DFT results

1. the reaction Ni(dmap)* → Ni* + dmap* on Al-terminated Ni2Al3(10-11), dmap: 1-dimethylamino-2-propoxide: RPBE//rev-vdW-DF2 (remark: an earlier saddle may be higher) activation energy from the adsorbed reactant 0.94 eV
2. pristine (10$\bar{1}$0) face of AlN, ordered monolayer of the alcohol C18H38O (R-OH → RO* + H*, R = octadecyl, H* on a surface anion), Γ = 2.59 molecules nm⁻², 2/cell: optB88-vdW on rev-vdW-DF2 geometries (remark: not checked against measurements) monolayer formation energy per molecule from the uncoated substrate and the vapor (negative values favorable) -5.23 eV